r2SCAN+rVV10 predicts that SbBO3 (Pbcm) has a volume of 13 Å³/atom. r2SCAN+U+rVV10 predicts that WCl4 (P21/c) (remark: the magnetic order is undecided) has a largest atomic moment of 1.21 μB, a magnetisation of 0.00 T and a lead of parallel spins over the best other order of 0.0 meV per magnetic atom. r2SCAN predicts that YMn2Ir4Si2 (I4/mmm) has a magnetic moment of 0.0 μB/atom. r2SCAN gives LiBaN (Pnma) a volume of 19 Å³/atom. r2SCAN+U predicts that CoB2O3F2 (Cm) has a density of 3.54 g/cm³ and an energy above competing phases of 9 meV/atom. r2SCAN+rVV10 predicts that Li2MnOSe (P4/mmm) has a magnetic moment of 0.0 μB/atom. r2SCAN with spin-orbit coupling in second variation gives MnFeAs (P-62m) an orbital moment of the most magnetic atom in r2SCAN of 0.015 μB. r2SCAN+rVV10 gives RbAg3Se2 (C2/m) a shear modulus of 14 GPa and a Young's modulus of 38 GPa. PBE predicts that Co2BeAl2 (I4/mmm) has a formation energy of -0.3 eV/atom. PBE predicts that MgGa2Br4 (Fd-3m) has a formation energy of -0.9 eV/atom. r2SCAN gives VCo2Cu (Fm-3m) a density of 8.46 g/cm³, an energy above competing phases of 60 meV/atom, a cohesive energy of 4.52 eV/atom and a states at Fermi level of 0.57 per eV per atom. PBE gives LiTl2TaS4 (I-4) a volume of 28 Å³/atom.